First-principles data

According to r2SCAN, rhombohedral In₃AlO₆ (space group R3̄) has a ρ of 6.57 g/cm3, an E_compound − E_competing phases of 25 meV per atom and a cohesive energy of 4.96 eV atom⁻¹.